First-principles data

PtVGe (P2_1/m, no. 11), +1.5% biaxial strain in the (100) plane
functional: HSE06
calculated band gap: 0.00 eV

CdN6 (C2), +2.4% uniaxial strain along [100], other dimensions held
functional: r2SCAN+SOC
calculated band gap: 2.69 eV